DFT results

Compound & Symmetry & Method & Remark & Electron effective mass [m0] \\
\hline
monoclinic AuClI2Na4 & P2/m, monoclinic & PBEsol & - & 0.36 \\
triclinic Br4ClIIn2 & P1, triclinic & r2SCAN+rVV10 & doubtful & 0.45 \\
Ac4N2O3 & C2/m & HSE06 & - & 0.49 \\
monoclinic scandium orthotantalate & P21/c, monoclinic & r2SCAN & - & 0.68 \\
tetragonal Ba4Hf3O12Sn & P4/mmm, tetragonal & r2SCAN & - & 0.59 \\
tetragonal Ag2BeS4Ti & I-42m, tetragonal & PBEsol & - & 2.36 \\
trigonal Al6GaInN8 & P3m1, trigonal & vdW-DF3-opt2 & - & 0.36 \\
triclinic AgCl4Cs2I2Li3 & P1, triclinic & PBEsol & - & 0.43 \\
tetragonal Al5As3P2 & I-4m2, tetragonal & r2SCAN & doubtful & 0.33 \\
triclinic Cs3Pd2RbSe2Te2 & P1, triclinic & vdW-DF3-opt2 & doubtful & 0.68 \\
trigonal AlFHgS & P3m1, trigonal & LDA & - & 0.34 \\
rhombohedral CsSbTe2 & R3m, rhombohedral & PBEsol & - & 0.14 \\
SbGa2Al3As6 & P3m1 & HSE06 & doubtful: the gap is so narrow that the bands may be inverted & 0.64 \\
tetragonal Ba3Se5Si & I4/mcm, tetragonal & PBEsol & - & 0.50 \\
tetragonal BaSSe2 & P-421m, tetragonal & HISS & - & 0.47 \\
tetragonal BeCu2GeS4 & I-42m, tetragonal & HSE06 & - & 0.40 \\
monoclinic Br4Cs2O2Os & C2/m, monoclinic & r2SCAN+D3(BJ)-ATM & - & 1.08 \\
rhombohedral CdMg2S5Zn2 & R3m, rhombohedral & MS0 & - & 0.22 \\
rhombohedral CaPbSSe & R3m, rhombohedral & r2SCAN & - & 0.26 \\
monoclinic AlInSe3 & C2/m, monoclinic & r2SCAN+D3(BJ) & - & 0.20 \\
tetragonal F2SeSr2 & I4/mmm, tetragonal & PBEsol & - & 0.57 \\
orthorhombic I5In4Tl & Immm, orthorhombic & r2SCAN & doubtful & 0.29 \\
monoclinic AlAs2Ga2P & Cm, monoclinic & MS-PBEl & doubtful & 0.22 \\
KBaHgAs & F-43m & PBEsol & - & 0.17 \\
GaAl2N2As & P21 & N12 & - & 0.39 \\
tetragonal Ag2F4Zn & I-4, tetragonal & r2SCAN & - & 0.58 \\
rhombohedral CdMg2Se4Zn & R3m, rhombohedral & MS0 & - & 0.16 \\
tetragonal As4BeCdGe2 & I-4, tetragonal & LDA & - & 0.20 \\
monoclinic AgI4K2Tl & P2/m, monoclinic & PBEsol & - & 0.40 \\
rhombohedral Li4Sb2Sr & R-3m, rhombohedral & r2SCAN & - & 0.38 \\
trigonal Cl6CsHgIn & P312, trigonal & LDA & - & 0.52 \\
monoclinic Bi3Br2Ca6I & C2/m, monoclinic & HSE06 & - & 0.21 \\